First-principles data

Task: estimate the an independent-particle absorption spectrum (r2SCAN, shifted to HSE06's gap) result for delafossite YCuO2 (space group R-3m, rhombohedral) (gap: HSE06, wavelength: 589, thickness: 500).
Answer: calculated energy of the absorption threshold above the fundamental gap 0.10 eV, refractive index at a wavelength of 589 nm 2.13 and Δn(589 nm) 0.182

Q: What does an independent-particle absorption spectrum (r2SCAN, shifted to HSE06's gap) give for wurtzite BAs (space group P63mc) (gap: HSE06, wavelength: 589, thickness: 500)?
A: The calculated energy of the absorption threshold above the fundamental gap is 1.79 eV, the difference in optical absorption threshold between polarizations is 0.27 eV, the absorption coefficient at 589 nm is 0.00 per μm, the photovoltaic efficiency limit for an absorber thickness of 500 nm is 0.5 %, the refractive index at a wavelength of 589 nm is 3.07 and the Δn(589 nm) is 0.109.
Experimentally, BAs (zincblende, F-43m) has a refractive index of 3.04 (at 908 nm).

Task: estimate the an independent-particle absorption spectrum (r2SCAN, shifted to HSE06's gap) result for Tb2HfN2S2 (space group Cmce, orthorhombic) (gap: HSE06, wavelength: 589, thickness: 500) (remark: 4f levels left out).
Answer: calculated energy of the absorption threshold above the fundamental gap 0.61 eV, refractive index at a wavelength of 589 nm 2.81 and Δn(589 nm) 0.090

Q: What does an independent-particle absorption spectrum (r2SCAN, shifted to HSE06's gap) give for NaLuTe2 (space group R-3m, rhombohedral) (gap: HSE06, wavelength: 589, thickness: 500)?
A: The calculated energy of the absorption threshold above the fundamental gap is 1.30 eV, the refractive index at a wavelength of 589 nm is 2.80 and the Δn(589 nm) is 0.262.

Q: What does an independent-particle absorption spectrum (r2SCAN, shifted to HSE06's gap) give for ordered CuIn0.4Al0.6O2 (space group P-1, triclinic) (gap: HSE06, wavelength: 589, thickness: 500)?
A: The calculated energy of the absorption threshold above the fundamental gap is 1.42 eV, the refractive index at a wavelength of 589 nm is 2.21 and the Δn(589 nm) is 0.294.